Simulation summary

When an N vacancy (charge +3; 3.7 Å into the amorphous Si3N4 from the interface at the Ga face (0001) of GaN; nearest its centre are N at 1.5 Å, H at 1.6 Å and Si at 2.1 Å) in a stack of slab of GaN with Si3N4-covered polar faces is calculated with PBEsol on HSE06 geometries (remark: atoms' shifts narrowly missed their lab check; one small model of the interface; includes a wider rearrangement of the stack; a bond of the stack has broken; a lower structure may be missing), the defect-induced initial-state N 1s CLS of a single atom at 1.5 Å from the centre of the defect is 1.11 eV, the defect-induced initial-state Si 2p CLS of a single atom at 2.1 Å from the centre of the defect is 1.05 eV, the defect-induced initial-state Si 2p CLS of a single atom at 2.4 Å from the centre of the defect is 1.27 eV, the defect-induced initial-state N 1s CLS of a single atom at 2.4 Å from the centre of the defect is 1.03 eV, the defect-induced initial-state Si 2p CLS of a single atom at 2.5 Å from the centre of the defect is 0.56 eV and the initial-state contribution to the defect-induced N 1s binding-energy shift ΔE_B of an individual atom 2.8 Å from the defect center (algebraically 3rd highest of 3 distinct shifts at that distance) is -0.43 eV.
We ran PBEsol on r²SCAN geometries on Cl on O's site (2.3 Å into the monoclinic ZrO2(010) from the electrode's outer plane; nearest its centre are Cl at 0.0 Å, Zr at 2.5 Å and Ti at 2.5 Å) in a stack of monoclinic ZrO2(010) slab contacted on both sides by TiN(001) (remark: atoms' shifts narrowly missed their lab check; one small model of the interface; the stack has a lower, rebuilt form; includes a wider rearrangement of the stack; the stack's own moments are left out) and found that its defect-induced initial-state N 1s binding-energy shift for one atom 2.9 Å from the defect center (lower-valued of 2 site types at that distance) is -0.11 eV, its change in N 1s binding energy on introducing the defect (initial-state model, single atom, higher in value of 2 kinds of site 2.9 Å from the defect centre) is 0.04 eV, its defect-induced initial-state O 1s CLS of a single atom at 3.0 Å from the centre of the defect is 0.09 eV, its defect-induced initial-state O 1s binding-energy shift for one atom 3.3 Å from the defect center (lower-valued of 2 site types at that distance) is -0.21 eV, its change in O 1s binding energy on introducing the defect (initial-state model, single atom, higher in value of 2 kinds of site 3.3 Å from the defect centre) is 0.51 eV and its defect-induced initial-state Ti 2p CLS of a single atom at 3.4 Å from the centre of the defect is -0.42 eV.